DFT results

the reaction Al(C2H5)2I* → Al(C2H5)2* + I* on Al-terminated Al3Ta(110)
functional: optB88-vdW//rev-vdW-DF2
remark: this method puts whole depositions too far uphill
reaction energy (each species adsorbed separately): 0.28 eV

bare (110) face of NiAl, reaction HfCl4 → HfCl3* + Cl* at a full inhibitor layer of aniline (bound by aniline → C6H6N* + ½ H2; 4.3 per nm²), slab cell with a surface area of 0.92 nm²
functional: rev-vdW-DF2//r2SCAN+rVV10
remark: not checked against measurements; the inhibitors move aside, over an unknown barrier
reaction energy (from the separated reactants to the adsorbed products): 0.46 eV

bare Ru(0001) surface, reaction Mo(MeCp)(CO)2(NO) → Mo(MeCp)(CO)2* + NO* (Mo(MeCp)(CO)2(NO) = dicarbonyl(methylcyclopentadienyl)(nitrosyl)molybdenum), slab cell with a surface area of 1.01 nm²
functional: RPBE//r2SCAN+rVV10
remark: not checked against measurements
reaction energy (from the separated reactants to the adsorbed products): -1.16 eV

splitting of CH<sub>3</sub>CH* into co-products CH<sub>3</sub>* and CH* on the (0001) face of cobalt
functional: optB88-vdW//rev-vdW-DF2
remark: not checked against measurements
reaction energy (each species adsorbed separately): -0.11 eV

Ti(0001) whose terrace holds 3.4 F atoms per nm², etch step *TiF2 + *F → TiF3(g) (the Ti is an adatom, and takes F from the terrace), A = 1.19 nm² per surface cell
functional: r2SCAN+rVV10
remark: not checked against measurements; r2SCAN+rVV10's magnetism here may be an artefact; the open-shell product is less sure
reaction energy (to the separated products): 4.21 eV
desorption energy of the gaseous product: 3.63 eV
desorption energy of the gaseous product (from its lowest adsorbed form found): 3.69 eV

bare W(110) surface, reaction Mo(CO)6 → Mo(CO)5* + CO* at a full inhibitor layer of trimethoxy(propyl)silane (bound by Si(nPr)(OMe)3 → SiC5H13O2* + CH2O* + ½ H2; 2.0 per nm²), less one molecule per cell,, slab cell with a surface area of 1.48 nm²
functional: rev-vdW-DF2//r2SCAN+rVV10
remark: not checked against measurements; the reference layer relaxed to a lower form
reaction energy (from the separated reactants to the adsorbed products): -4.48 eV

amorphous carbon-doped silicon oxide (SiCOH) with a methyl/Si molar ratio of one third (represented by Si<sub>30</sub>C<sub>10</sub>O<sub>55</sub>H<sub>30</sub>), reaction Si-CH3 + HF → Si-F + CH4 of one molecule with one Si-CH3 bond, one representative site, d(Si–C) = 1.83 Å, attacked Si bound to 3 O + 1 C, leaving C to 3 H + 1 Si, ∠Si–C–X = 110°, 110°, 112°
functional: r2SCAN on r2SCAN+rVV10 geometries
remark: the same calculation in r2SCAN+rVV10 missed its lab check on reaction energies; the glass is a bond-switching model
reaction energy (from the free gas and the empty glass, with the by-product removed to the gas, negative if favourable): -1.62 eV

F-precovered Ir(111) (7.8 × 10¹⁴ F cm⁻²): H<sub>2</sub>* → 2 H*, lateral cell area: 1.03 nm²
functional: r2SCAN+rVV10//rev-vdW-DF2
remark: not checked against measurements; an adsorbed state may be short-lived
reaction energy (each species adsorbed separately): -0.18 eV